compound  system  theory  remark  (+4/+3) charge transition level above the VBM of amorphous InGa₃Zn₂O₈ [eV]  (+3/+2) charge transition level above the VBM of amorphous InGa₃Zn₂O₈ [eV]
V_O + N near the interface of a-Al₂O₃ on a-InGa₃Zn₂O₈  0.3 angstroms inside the InGa₃Zn₂O₈ (amorphous) from interface 1  HISS  one site in one model; a nearby site is lower; a lower state of another sort isn't counted; includes a wider rearrangement of the stack; the same calculation in HSE06 missed its lab check  1.86  2.27